DFT results

Formula & Space group & System & Method & Remark & Result \\
\hline
ZnSe & - & point defect Pb_Zn, q = 0 & r²SCAN & - & mean QTAIM charge q(Se) of 4 atoms 2.9 Å from the centre of the defect -0.83 e; mean QTAIM charge q(Zn) of 11 atoms 4.1 Å from the centre of the defect 0.80 e; mean QTAIM charge q(Se) of 4 atoms 4.7 Å from the centre of the defect -0.80 e \\
Mo & Im-3m & cleavage through a sheet of Se on Mo sites in the (100) plane, 2.52 Se per nm² or 1 per 4 primitive cells of the plane, neutral cell, cut between atomic planes 1.58 Å apart, with Se in the crystal before cleaving & r²SCAN & r2SCAN probably overstates the clean faces' magnetism & partial charge on selenium from Bader analysis -0.82 e; closest Se-Mo contact 2.742 Å; out-of-plane expansion at the sheet 0.01 Å \\